α-cristobalite SiO2(101) with 4.9 single Si-OH groups per nm², etch step (*CH2)2(*O)SiF + HCl(g) → (*CH2)(*O)SiClF + *CH3 (HCl breaking the Si-C back bond; CH2 in place of two of the site's O neighbours), 1.63 nm² cell / RPBE//r2SCAN+rVV10 (remark: r2SCAN+rVV10 missed its lab check on barriers) / Ea from the adsorbed state 1.99 eV / TS energy relative to separated reactants 1.83 eV / reverse reaction barrier 1.32 eV
H-covered Si(001)-2×1, strained by +3.0% in its plane, reaction H* + H* → H2(g) (recombinative desorption; both atoms leave one Si atom) with both atoms from the first of two neighbouring top atoms that aren't dimerised (SiH-H and SiH-H), 2.51 nm² cell / rev-vdW-DF2//r2SCAN+rVV10 (remark: r2SCAN+rVV10 missed its lab check on barriers; the saddle may be that of another motion) / reaction barrier 1.83 eV / barrier for the back reaction of the adsorbed products 0.11 eV